Relaxed structures from a DFT study of Cl at the Σ11 (113)[1-10] symmetric tilt grain boundary in fcc Ag

They can include metastable forms and reference structures, such as a clean host or a free molecule. Learned potentials proposed many of the starting structures, and made any amorphous part.

A periodic cell (Ag110), relaxed in r2SCAN with the first 15 atoms held:
110
Lattice="7.2568 4.8136 0 -7.2568 4.8136 0 0 0 27.5464" pbc="T T T"
Ag -2.177 2.419 0
Ag 0.725 2.419 0
Ag 3.628 2.42 0
Ag -0.726 7.233 0
Ag 2.177 7.233 0
Ag -5.08 5.034 1.37
Ag -2.177 5.034 1.37
Ag 0.726 5.034 1.37
Ag 3.628 5.034 1.37
Ag 6.531 5.034 1.37
Ag -5.08 5.034 26.176
Ag -2.177 5.034 26.176
Ag 0.726 5.034 26.176
Ag 3.628 5.034 26.176
Ag 6.531 5.034 26.176
Ag -3.628 2.863 2.514
Ag -0.726 2.863 2.514
Ag 2.177 2.863 2.514
Ag -2.177 7.677 2.514
Ag 0.726 7.677 2.514
Ag 0.725 0.724 3.811
Ag -3.628 5.538 3.811
Ag -0.726 5.538 3.811
Ag 2.177 5.538 3.811
Ag 5.08 5.538 3.811
Ag -5.08 3.373 4.993
Ag -2.176 3.373 4.993
Ag 0.726 3.373 4.993
Ag 3.628 3.373 4.993
Ag -0.726 8.186 4.993
Ag -0.725 1.235 6.269
Ag -5.08 6.049 6.269
Ag -2.177 6.049 6.269
Ag 0.726 6.049 6.269
Ag 3.629 6.049 6.269
Ag -3.628 3.884 7.449
Ag -0.726 3.884 7.449
Ag 2.177 3.884 7.449
Ag 5.08 3.884 7.449
Ag 0.726 8.698 7.449
Ag -2.177 1.748 8.751
Ag 0.726 1.748 8.751
Ag -3.628 6.562 8.751
Ag -0.725 6.562 8.751
Ag 2.177 6.562 8.751
Ag -5.079 4.392 9.885
Ag -2.176 4.392 9.885
Ag 0.726 4.391 9.885
Ag 3.628 4.391 9.885
Ag 6.531 4.391 9.885
Ag -0.725 2.257 11.261
Ag 2.177 2.258 11.261
Ag -2.177 7.072 11.262
Ag 0.726 7.074 11.262
Ag 3.629 7.072 11.262
Ag -5.078 4.527 12.624
Ag -2.176 4.528 12.625
Ag 0.726 4.528 12.624
Ag 3.629 4.528 12.625
Ag 6.532 4.527 12.624
Ag 0.727 1.95 13.788
Ag -2.176 1.95 13.789
Ag -3.628 6.764 13.789
Ag -0.725 6.764 13.789
Ag 2.178 6.764 13.789
Ag -3.627 4.186 15.082
Ag -0.725 4.186 15.081
Ag 2.177 4.186 15.081
Ag 5.08 4.186 15.082
Ag 0.727 8.999 15.081
Ag -0.724 1.609 16.29
Ag 2.178 1.609 16.29
Ag -2.177 6.423 16.29
Ag 0.726 6.423 16.29
Ag 3.629 6.423 16.291
Ag -5.079 3.839 17.551
Ag -2.176 3.839 17.55
Ag 0.726 3.839 17.55
Ag 3.629 3.839 17.551
Ag -0.725 8.652 17.55
Ag 0.727 1.258 18.776
Ag -3.628 6.071 18.776
Ag -0.725 6.072 18.776
Ag 2.177 6.072 18.776
Ag 5.081 6.072 18.776
Ag -3.627 3.492 20.032
Ag -0.725 3.492 20.031
Ag 2.177 3.492 20.032
Ag 5.08 3.492 20.032
Ag 0.726 8.305 20.032
Ag -0.725 0.912 21.257
Ag -5.079 5.725 21.256
Ag -2.177 5.725 21.256
Ag 0.726 5.725 21.257
Ag 3.629 5.725 21.257
Ag -2.176 3.141 22.518
Ag 0.726 3.141 22.518
Ag 3.628 3.141 22.518
Ag -0.726 7.954 22.519
Ag 2.177 7.954 22.519
Ag 0.726 0.563 23.724
Ag -3.628 5.377 23.724
Ag -0.726 5.377 23.724
Ag 2.177 5.377 23.724
Ag 5.08 5.377 23.724
Ag -3.628 2.799 25.021
Ag -0.725 2.799 25.021
Ag 2.177 2.799 25.021
Ag -2.177 7.613 25.021
Ag 0.726 7.613 25.021

A slab (Ag110Cl), relaxed in r2SCAN with the first 15 atoms held:
111
Lattice="7.2568 4.8136 0 -7.2568 4.8136 0 0 0 38.93" pbc="T T F"
Ag -5.083 5.06 18.712
Ag -2.18 5.059 18.712
Ag 0.723 5.059 18.712
Ag 3.626 5.059 18.712
Ag 6.528 5.059 18.712
Ag -2.18 2.446 20.096
Ag 0.723 2.446 20.096
Ag 3.626 2.447 20.096
Ag -0.729 7.26 20.096
Ag 2.174 7.26 20.096
Ag -5.083 5.065 21.46
Ag -2.18 5.065 21.46
Ag 0.723 5.065 21.46
Ag 3.626 5.065 21.46
Ag 6.528 5.065 21.46
Cl 2.173 2.417 4.506
Ag -2.221 2.422 6.543
Ag 0.63 2.407 6.456
Ag -3.54 7.22 6.456
Ag -0.689 7.236 6.543
Ag 2.173 7.229 6.554
Ag -0.734 4.614 7.633
Ag 5.08 4.614 7.633
Ag -6.535 4.611 7.652
Ag -3.632 4.611 7.652
Ag 2.173 4.603 7.653
Ag -0.705 1.978 8.878
Ag 2.173 1.977 8.879
Ag -2.205 6.792 8.878
Ag 0.718 6.775 8.926
Ag 3.628 6.775 8.926
Ag -5.083 4.179 10.14
Ag -2.18 4.179 10.145
Ag 0.721 4.171 10.132
Ag 3.625 4.171 10.131
Ag -0.73 8.993 10.145
Ag -2.17 1.561 11.351
Ag 0.724 1.561 11.362
Ag -3.634 6.375 11.361
Ag -0.74 6.375 11.351
Ag 2.174 6.37 11.37
Ag -3.632 3.746 12.608
Ag -0.724 3.745 12.604
Ag 2.173 3.747 12.602
Ag 5.071 3.745 12.604
Ag 0.722 8.56 12.608
Ag -0.732 1.12 13.823
Ag -5.083 5.934 13.823
Ag -2.178 5.933 13.823
Ag 0.719 5.935 13.821
Ag 3.628 5.935 13.821
Ag -2.178 3.3 15.078
Ag 0.725 3.299 15.081
Ag 3.623 3.299 15.08
Ag -0.731 8.113 15.077
Ag 2.174 8.112 15.083
Ag 0.722 0.679 16.275
Ag -3.631 5.492 16.275
Ag -0.728 5.493 16.279
Ag 2.174 5.493 16.275
Ag 5.076 5.493 16.279
Ag -3.631 2.858 17.57
Ag -0.729 2.859 17.568
Ag 2.174 2.858 17.571
Ag -2.18 7.672 17.568
Ag 0.722 7.672 17.57
Ag -3.631 2.868 22.609
Ag -0.729 2.869 22.611
Ag 2.174 2.869 22.611
Ag -2.179 7.682 22.612
Ag 0.723 7.682 22.609
Ag 0.723 0.688 23.897
Ag -3.631 5.501 23.897
Ag -0.728 5.501 23.897
Ag 2.175 5.501 23.897
Ag 5.077 5.501 23.897
Ag -2.18 3.309 25.101
Ag 0.723 3.31 25.101
Ag 3.626 3.31 25.101
Ag -0.727 8.123 25.102
Ag 2.175 8.123 25.101
Ag -0.728 1.13 26.351
Ag -5.082 5.943 26.351
Ag -2.18 5.943 26.351
Ag 0.723 5.943 26.35
Ag 3.626 5.943 26.35
Ag -3.631 3.751 27.573
Ag -0.728 3.752 27.572
Ag 2.175 3.751 27.572
Ag 5.077 3.752 27.572
Ag 0.724 8.565 27.573
Ag -2.18 1.557 28.814
Ag 0.723 1.557 28.815
Ag -3.63 6.371 28.814
Ag -0.728 6.371 28.814
Ag 2.175 6.371 28.815
Ag -5.082 4.16 30.026
Ag -2.179 4.16 30.025
Ag 0.723 4.16 30.025
Ag 3.626 4.16 30.025
Ag -0.728 8.974 30.025
Ag -0.729 2.002 31.327
Ag 2.174 2.001 31.325
Ag -2.179 6.816 31.326
Ag 0.723 6.816 31.327
Ag 3.626 6.815 31.327
Ag -6.535 4.621 32.398
Ag -3.63 4.621 32.398
Ag -0.729 4.622 32.399
Ag 2.174 4.621 32.397
Ag 5.077 4.621 32.398

A slab (Ag109Cl), relaxed in r2SCAN with the first 15 atoms held:
110
Lattice="7.2568 4.8136 0 -7.2568 4.8136 0 0 0 38.93" pbc="T T F"
Ag -5.083 5.06 18.712
Ag -2.18 5.059 18.712
Ag 0.723 5.059 18.712
Ag 3.626 5.059 18.712
Ag 6.528 5.059 18.712
Ag -2.18 2.446 20.096
Ag 0.723 2.446 20.096
Ag 3.626 2.447 20.096
Ag -0.729 7.26 20.096
Ag 2.174 7.26 20.096
Ag -5.083 5.065 21.46
Ag -2.18 5.065 21.46
Ag 0.723 5.065 21.46
Ag 3.626 5.065 21.46
Ag 6.528 5.065 21.46
Cl -2.177 7.261 4.508
Ag 0.683 2.418 6.541
Ag 3.531 2.401 6.453
Ag -0.629 7.215 6.453
Ag 2.218 7.232 6.541
Ag -2.178 2.411 6.553
Ag -6.527 4.611 7.631
Ag -3.628 4.608 7.649
Ag -0.727 4.608 7.649
Ag 2.171 4.611 7.631
Ag 5.079 4.596 7.649
Ag -0.723 1.956 8.924
Ag 2.2 1.974 8.876
Ag -2.178 6.786 8.875
Ag 0.701 6.787 8.876
Ag 3.624 6.77 8.924
Ag -5.082 4.174 10.143
Ag -2.178 4.175 10.139
Ag 0.726 4.174 10.143
Ag 3.627 4.167 10.129
Ag -0.726 8.98 10.129
Ag 0.735 1.557 11.349
Ag 2.166 6.37 11.349
Ag -2.178 1.552 11.369
Ag -3.627 6.37 11.359
Ag -0.729 6.37 11.359
Ag -3.63 3.742 12.606
Ag -0.727 3.742 12.606
Ag 2.181 3.742 12.602
Ag 5.078 3.744 12.601
Ag 0.719 8.556 12.602
Ag -0.724 1.118 13.82
Ag -5.083 5.93 13.821
Ag -2.179 5.931 13.821
Ag 0.726 5.93 13.821
Ag 3.624 5.932 13.82
Ag -2.179 3.297 15.081
Ag 0.726 3.298 15.075
Ag 3.629 3.297 15.079
Ag -0.73 8.11 15.079
Ag 2.173 8.111 15.075
Ag 0.724 0.677 16.278
Ag -3.631 5.491 16.275
Ag -0.727 5.49 16.275
Ag 2.175 5.491 16.278
Ag 5.078 5.491 16.274
Ag -3.631 2.858 17.568
Ag -0.728 2.858 17.568
Ag 2.175 2.859 17.568
Ag -2.179 7.671 17.571
Ag 0.724 7.672 17.568
Ag -3.63 2.868 22.607
Ag -0.729 2.868 22.607
Ag 2.175 2.868 22.61
Ag -2.18 7.681 22.614
Ag 0.723 7.682 22.61
Ag 0.722 0.687 23.899
Ag -3.631 5.502 23.902
Ag -0.728 5.502 23.902
Ag 2.175 5.5 23.899
Ag 5.077 5.5 23.895
Ag -2.18 3.311 25.102
Ag 0.722 3.308 25.097
Ag 3.627 3.31 25.103
Ag -0.729 8.123 25.103
Ag 2.175 8.122 25.097
Ag -0.732 1.127 26.349
Ag 3.63 5.941 26.349
Ag -5.084 5.941 26.352
Ag -2.18 5.948 26.358
Ag 0.724 5.942 26.352
Ag 2.182 3.748 27.569
Ag -3.632 3.752 27.567
Ag -0.727 3.752 27.567
Ag 5.077 3.753 27.588
Ag 0.716 8.562 27.569
Ag -2.18 1.544 28.819
Ag 0.716 1.549 28.806
Ag -3.634 6.381 28.821
Ag -0.725 6.381 28.821
Ag 2.182 6.362 28.806
Ag -2.179 4.148 30.007
Ag -5.092 4.16 30.002
Ag 0.733 4.16 30.002
Ag 3.659 4.177 30.084
Ag -0.762 8.991 30.083
Ag -0.736 1.978 31.297
Ag 2.18 2.018 31.316
Ag -2.179 6.833 31.297
Ag 0.718 6.831 31.316
Ag 3.634 6.791 31.297
Ag -6.466 4.635 32.368
Ag -3.61 4.617 32.37
Ag -0.749 4.617 32.37
Ag 2.107 4.635 32.368

A slab (Ag110), relaxed in r2SCAN with the first 15 atoms held:
110
Lattice="7.2568 4.8136 0 -7.2568 4.8136 0 0 0 38.93" pbc="T T F"
Ag -5.083 5.06 18.712
Ag -2.18 5.059 18.712
Ag 0.723 5.059 18.712
Ag 3.626 5.059 18.712
Ag 6.528 5.059 18.712
Ag -2.18 2.446 20.096
Ag 0.723 2.446 20.096
Ag 3.626 2.447 20.096
Ag -0.729 7.26 20.096
Ag 2.174 7.26 20.096
Ag -5.083 5.065 21.46
Ag -2.18 5.065 21.46
Ag 0.723 5.065 21.46
Ag 3.626 5.065 21.46
Ag 6.528 5.065 21.46
Ag 6.537 5.059 5.407
Ag -2.182 2.406 6.483
Ag 0.733 2.408 6.483
Ag 3.632 2.421 6.511
Ag 2.172 7.235 6.509
Ag -0.725 7.257 6.49
Ag -3.599 4.607 7.6
Ag -0.725 4.622 7.59
Ag 2.147 4.608 7.598
Ag -6.473 4.599 7.665
Ag 5.024 4.599 7.663
Ag -0.726 1.976 8.909
Ag 2.187 1.976 8.897
Ag -2.171 6.771 8.903
Ag 0.72 6.77 8.904
Ag 3.618 6.789 8.895
Ag -5.077 4.177 10.128
Ag -2.176 4.172 10.12
Ag 0.725 4.172 10.12
Ag 3.625 4.177 10.127
Ag -0.726 8.986 10.132
Ag -2.183 1.555 11.352
Ag 0.73 1.555 11.352
Ag -3.624 6.37 11.359
Ag -0.726 6.366 11.361
Ag 2.172 6.37 11.359
Ag -3.63 3.742 12.594
Ag -0.726 3.742 12.597
Ag 2.177 3.742 12.594
Ag 5.08 3.742 12.604
Ag 0.723 8.555 12.605
Ag -0.727 1.118 13.81
Ag -5.08 5.929 13.819
Ag -2.177 5.929 13.823
Ag 0.724 5.929 13.822
Ag 3.626 5.929 13.819
Ag -2.179 3.297 15.075
Ag 0.724 3.297 15.075
Ag 3.625 3.296 15.079
Ag -0.727 8.11 15.083
Ag 2.177 8.11 15.079
Ag 0.723 0.677 16.27
Ag -3.631 5.491 16.276
Ag -0.728 5.49 16.276
Ag 2.175 5.491 16.274
Ag 5.079 5.491 16.27
Ag -3.63 2.857 17.569
Ag -0.729 2.856 17.567
Ag 2.173 2.858 17.57
Ag -2.18 7.673 17.571
Ag 0.725 7.672 17.57
Ag -3.631 2.868 22.611
Ag -0.729 2.868 22.61
Ag 2.175 2.868 22.613
Ag -2.18 7.682 22.615
Ag 0.722 7.682 22.612
Ag 0.722 0.686 23.899
Ag -3.632 5.502 23.902
Ag -0.729 5.501 23.902
Ag 2.175 5.5 23.899
Ag 5.077 5.499 23.895
Ag -2.18 3.311 25.107
Ag 0.721 3.308 25.101
Ag 3.625 3.309 25.107
Ag -0.73 8.122 25.106
Ag 2.174 8.122 25.1
Ag -0.734 1.127 26.352
Ag -5.085 5.94 26.355
Ag -2.18 5.947 26.36
Ag 0.724 5.94 26.354
Ag 3.629 5.94 26.352
Ag 2.18 3.747 27.573
Ag -3.634 3.751 27.571
Ag -0.728 3.751 27.572
Ag 5.076 3.753 27.591
Ag 0.715 8.56 27.573
Ag -2.181 1.543 28.825
Ag 0.715 1.548 28.81
Ag -3.635 6.379 28.824
Ag -0.727 6.379 28.823
Ag 2.179 6.36 28.81
Ag -2.181 4.147 30.013
Ag -5.094 4.159 30.007
Ag 0.73 4.159 30.008
Ag 3.656 4.176 30.088
Ag -0.763 8.989 30.089
Ag -0.737 1.977 31.303
Ag 2.178 2.015 31.321
Ag -2.181 6.83 31.302
Ag 0.714 6.829 31.321
Ag 3.631 6.791 31.301
Ag -6.467 4.632 32.374
Ag -3.611 4.616 32.379
Ag -0.752 4.617 32.379
Ag 2.103 4.633 32.374

A slab (Ag109Cl), relaxed in r2SCAN with the first 15 atoms held:
110
Lattice="7.2568 4.8136 0 -7.2568 4.8136 0 0 0 38.93" pbc="T T F"
Ag -5.083 5.06 18.712
Ag -2.18 5.059 18.712
Ag 0.723 5.059 18.712
Ag 3.626 5.059 18.712
Ag 6.528 5.059 18.712
Ag -2.18 2.446 20.096
Ag 0.723 2.446 20.096
Ag 3.626 2.447 20.096
Ag -0.729 7.26 20.096
Ag 2.174 7.26 20.096
Ag -5.083 5.065 21.46
Ag -2.18 5.065 21.46
Ag 0.723 5.065 21.46
Ag 3.626 5.065 21.46
Ag 6.528 5.065 21.46
Ag -2.179 2.424 6.538
Ag 0.723 2.424 6.535
Ag 3.625 2.423 6.535
Ag -0.728 7.238 6.536
Ag 2.173 7.238 6.539
Ag -6.535 4.618 7.614
Ag -3.632 4.617 7.615
Ag -0.728 4.618 7.614
Ag 2.174 4.617 7.615
Ag 5.076 4.617 7.615
Ag -0.729 1.963 8.91
Ag 2.174 1.964 8.909
Ag -2.18 6.777 8.909
Ag 0.722 6.777 8.911
Ag 3.626 6.776 8.911
Ag -5.083 4.174 10.13
Ag -2.18 4.174 10.13
Ag 0.723 4.173 10.13
Ag 3.625 4.173 10.131
Ag -0.729 8.987 10.13
Ag -2.18 1.557 11.36
Ag 0.723 1.557 11.359
Ag -3.631 6.37 11.359
Ag -0.729 6.37 11.359
Ag 2.174 6.37 11.36
Ag -3.631 3.745 12.603
Ag -0.728 3.745 12.604
Ag 2.175 3.745 12.604
Ag 5.076 3.746 12.604
Ag 0.722 8.559 12.604
Ag -0.728 1.119 13.82
Ag -5.082 5.933 13.819
Ag -2.18 5.933 13.819
Ag 0.722 5.933 13.82
Ag 3.626 5.933 13.82
Ag -2.18 3.299 15.079
Ag 0.723 3.299 15.081
Ag 3.626 3.299 15.081
Ag -0.728 8.112 15.081
Ag 2.174 8.113 15.079
Ag 0.723 0.679 16.275
Ag -3.631 5.492 16.276
Ag -0.729 5.492 16.276
Ag 2.174 5.493 16.276
Ag 5.077 5.492 16.275
Ag -3.632 2.859 17.569
Ag -0.729 2.858 17.568
Ag 2.174 2.859 17.569
Ag -2.18 7.673 17.569
Ag 0.724 7.672 17.571
Ag -3.631 2.867 22.611
Ag -0.731 2.867 22.608
Ag 2.175 2.867 22.61
Ag -2.178 7.68 22.613
Ag 0.722 7.68 22.61
Ag 0.72 0.684 23.903
Ag -3.63 5.499 23.904
Ag -0.727 5.498 23.906
Ag 2.175 5.5 23.899
Ag 5.076 5.498 23.895
Ag -2.178 3.308 25.108
Ag 0.721 3.305 25.093
Ag 3.628 3.307 25.102
Ag -0.73 8.119 25.102
Ag 2.175 8.12 25.097
Ag -5.084 5.94 26.349
Ag -0.74 1.127 26.351
Ag -2.175 5.945 26.359
Ag 0.73 5.94 26.358
Ag 3.628 5.939 26.353
Ag -3.635 3.75 27.566
Ag -0.722 3.755 27.575
Ag 2.177 3.75 27.564
Ag 5.079 3.753 27.586
Ag 0.716 8.561 27.566
Ag -2.178 1.545 28.827
Ag 0.718 1.549 28.791
Ag -3.637 6.379 28.811
Ag -0.727 6.38 28.818
Ag 2.187 6.37 28.826
Ag -5.095 4.178 30.013
Ag -2.188 4.157 30.011
Ag 0.756 4.165 30.025
Ag 3.645 4.16 30.079
Ag -0.775 8.991 30.091
Ag -0.689 1.984 31.278
Ag -2.204 6.806 31.304
Ag 0.671 6.831 31.276
Ag 3.71 6.773 31.262
Ag 2.186 2.026 31.352
Ag -6.494 4.64 32.383
Ag -3.622 4.607 32.425
Ag -0.763 4.597 32.369
Ag 2.108 4.625 32.431
Cl 2.647 6.864 33.705

A slab (Ag110Cl), relaxed in r2SCAN with the first 15 atoms held:
111
Lattice="7.2568 4.8136 0 -7.2568 4.8136 0 0 0 38.93" pbc="T T F"
Ag -5.083 5.06 18.712
Ag -2.18 5.059 18.712
Ag 0.723 5.059 18.712
Ag 3.626 5.059 18.712
Ag 6.528 5.059 18.712
Ag -2.18 2.446 20.096
Ag 0.723 2.446 20.096
Ag 3.626 2.447 20.096
Ag -0.729 7.26 20.096
Ag 2.174 7.26 20.096
Ag -5.083 5.065 21.46
Ag -2.18 5.065 21.46
Ag 0.723 5.065 21.46
Ag 3.626 5.065 21.46
Ag 6.528 5.065 21.46
Ag -2.18 2.423 6.537
Ag 0.722 2.423 6.538
Ag 3.626 2.423 6.538
Ag -0.729 7.236 6.537
Ag 2.174 7.235 6.538
Ag -6.534 4.616 7.615
Ag -3.631 4.616 7.615
Ag -0.729 4.616 7.614
Ag 2.174 4.615 7.615
Ag 5.077 4.616 7.614
Ag -0.729 1.962 8.911
Ag 2.174 1.961 8.91
Ag -2.18 6.775 8.911
Ag 0.723 6.775 8.91
Ag 3.625 6.775 8.91
Ag -5.083 4.172 10.131
Ag -2.18 4.172 10.13
Ag 0.723 4.172 10.13
Ag 3.626 4.172 10.13
Ag -0.728 8.985 10.13
Ag -2.18 1.555 11.36
Ag 0.723 1.555 11.36
Ag -3.632 6.369 11.36
Ag -0.728 6.369 11.36
Ag 2.174 6.369 11.36
Ag -3.632 3.744 12.604
Ag -0.729 3.744 12.604
Ag 2.174 3.744 12.603
Ag 5.078 3.744 12.604
Ag 0.723 8.558 12.604
Ag -0.729 1.119 13.821
Ag -5.083 5.932 13.821
Ag -2.18 5.932 13.821
Ag 0.723 5.932 13.821
Ag 3.625 5.932 13.821
Ag -2.18 3.298 15.082
Ag 0.723 3.298 15.08
Ag 3.625 3.298 15.08
Ag -0.728 8.112 15.082
Ag 2.174 8.112 15.08
Ag 0.722 0.678 16.275
Ag -3.631 5.492 16.275
Ag -0.728 5.492 16.276
Ag 2.174 5.492 16.276
Ag 5.077 5.492 16.276
Ag -3.631 2.858 17.57
Ag -0.727 2.858 17.57
Ag 2.174 2.858 17.568
Ag -2.181 7.672 17.569
Ag 0.723 7.672 17.57
Ag -3.631 2.869 22.612
Ag -0.728 2.869 22.607
Ag 2.174 2.869 22.612
Ag -2.18 7.682 22.607
Ag 0.722 7.682 22.612
Ag 0.725 0.688 23.897
Ag -3.634 5.502 23.897
Ag -0.731 5.502 23.9
Ag 2.174 5.501 23.896
Ag 5.079 5.503 23.9
Ag -2.178 3.31 25.099
Ag 0.719 3.312 25.101
Ag 3.629 3.312 25.102
Ag -0.731 8.124 25.099
Ag 2.174 8.124 25.099
Ag 0.723 5.944 26.348
Ag 3.625 5.944 26.348
Ag -0.724 1.13 26.352
Ag -5.083 5.945 26.353
Ag -2.185 5.944 26.352
Ag -3.634 3.757 27.572
Ag -0.739 3.757 27.583
Ag 2.174 3.752 27.563
Ag 5.087 3.757 27.583
Ag 0.724 8.57 27.572
Ag -2.18 1.564 28.801
Ag 0.722 1.556 28.816
Ag -3.632 6.37 28.816
Ag -0.73 6.378 28.801
Ag 2.174 6.378 28.806
Ag 0.719 4.159 30.011
Ag 3.628 4.159 30.011
Ag -5.083 4.175 30.06
Ag -2.205 4.176 30.059
Ag -0.705 8.99 30.059
Ag -0.735 2.002 31.309
Ag 2.174 1.988 31.294
Ag -2.174 6.816 31.309
Ag 0.723 6.812 31.294
Ag 3.624 6.812 31.294
Ag -0.687 4.622 32.394
Ag 2.173 4.614 32.384
Ag 5.034 4.622 32.394
Ag -6.631 4.605 32.48
Ag -3.536 4.605 32.48
Cl -5.083 4.697 34.424
